When LaNi4In6 [I-42m] is calculated with r2SCAN, the bulk modulus is 94 GPa.
We ran r2SCAN on intermetallic Cu4Au2Al [Cmmm, no. 65] and found that its formation energy is -0.10 eV per atom.
When Ca3Pd6PtB2 (calcium palladium platinum boride) [R-3m, no. 166] is calculated with r2SCAN, the absorption of a small sphere in water (400 to 700 nm) is 22 μm²/μm³ and the absorption of a small sphere in water (700 to 1350 nm) is 4.7 μm²/μm³.
When Ti4GaSi7 (titanium gallium silicide) [I-4m2, no. 119] is calculated with r2SCAN, the electrons per atom (filled shells, Ti 3d) is 3.2, the band centre from the Fermi level (filled shells, Ti 3d) is -2.22 eV, the electrons per atom (filled shells, Ga 4s) is 1.1, the band centre from the Fermi level (filled shells, Ga 4s) is -7.01 eV, the electrons per atom (filled shells, Ga 4p) is 2.3 and the band centre from the Fermi level (filled shells, Ga 4p) is -4.48 eV.
When intermetallic V3CrRh [C2/m, no. 12] is calculated with r2SCAN + spin-orbit coupling, the magnetic anisotropy constant is 0.041 MJ/m³, the magnetic anisotropy energy is 0.0042 meV per magnetic atom and the spin magnetisation is 0.11 T.
We ran r2SCAN on Mn2Co4Ga2C [I4/mmm] (remark: metallic, and in good metals electrons carry most of the heat) and found that its bulk over shear modulus is 2.04, its longitudinal sound speed is 6.36 km/s, its transverse sound speed is 3.46 km/s, its mean sound speed is 3.86 km/s, its Debye temperature is 513 K and its minimum lattice thermal conductivity is 1.5 W/(m K).
When Ba6RhN2Cl3 [C2/m] is calculated with r2SCAN+rVV10, the mean Bader basin volume (Ba) is 27.8 Å³, the mean Bader basin volume (Rh) is 34.6 Å³, the mean Bader basin volume (N) is 21.4 Å³ and the mean Bader basin volume (Cl) is 34.0 Å³.
When CrV2Te6 (chromium vanadium telluride) [C2/m, no. 12] is calculated with r2SCAN+rVV10, the electrons per atom (filled shells, Te 5p) is 4.3 and the band centre from the Fermi level (filled shells, Te 5p) is -2.60 eV.